Calculated properties

crystal & space group & case & method & density of states N(E) averaged over approximately E$_F$ ± 0.4 eV [states/eV per atom] \\
\hline
Ir$_3$Ge & I4/mcm & - & DFT (LDA) & 0.650 \\
Ti$_4$As$_3$ & I$\bar{4}$3d & neutral Ti self-interstitial, 28-atom supercell & rMS-RPBEl & 0.684 \\